Within r2SCAN+D4, InAl2N3 in P3m1 is found to have a relative permittivity ε_r (electronic contribution, averaged over directions) of 5.132 and a directionally averaged long-wavelength refractive index of 2.265.